| Formula | Space group | Case | Functional | Remark | Result |
|---|---|---|---|---|---|
| orthorhombic barium hexafluorohafnate | Cmme | interstitial Ba (Baᵢ) | HSE06 hybrid DFT | further charges may be stable | (2+/+) level relative to the valence band maximum 7.79 eV; (2+/+) level's depth below the conduction band minimum 1.73 eV; (+/0) level relative to the valence band maximum 8.08 eV; donor ionization energy (+/0) 1.45 eV |
| Ca(SCN)2 | C2/c | interstitial N | HSE06 hybrid DFT | - | (2-/3-) level relative to the valence band maximum 3.84 eV; (2-/3-) level's depth below the conduction band minimum 0.76 eV |
| monoclinic KCu₃Te₂ | C2/m | Cu vacancy (V_Cu), site multiplicity 4, Wyckoff letter i, coordinates 0.09, 0, 0.41 | r2SCAN with HSE06 band edges | - | acceptor ionization energy (0/-) 0.03 eV; (0/-) level's depth below the conduction band minimum 1.33 eV |
| Zn2GeSiN4 | P21 | Ge on Zn's site, site 2a at 0.41 0.5 0.88 | HSE06 hybrid DFT | further charges may be stable | (2+/0) level relative to the valence band maximum 3.33 eV; (2+/0) level's depth below the conduction band minimum 0.83 eV |